| Formula | Symmetry | Case | Theory | Remark | Result |
|---|---|---|---|---|---|
| InPtPd2 | P4/mmm | - | PET-OMAD-S (machine-learned potential) | - | modulus of rigidity (Hill average) 52.73 GPa; VRH-averaged elastic modulus E 143.1 GPa; C11 208.0 GPa; C12 150.4 GPa; C13 142.8 GPa; C33 209.2 GPa |
| tetragonal RuRh₂Al₃ | P4/mmm | - | PBEsol | without LO-TO splitting | highest-frequency Γ mode without LO–TO splitting 397 cm-1 |
| Na2MgSiTe4 | I-42m | on the lattice of Na2MgSiSe4 | r2SCAN | - | lowest optical-branch frequency at the BZ center (negative for an imaginary mode) 70.40 cm-1 |
| cubic CuNiP | F4̄3m | - | HSE12s | - | average DOS within approximately ±0.2 eV of the Fermi level 0.400 states/eV per atom; mean carrier speed at the Fermi energy 9.368 10⁵ m/s |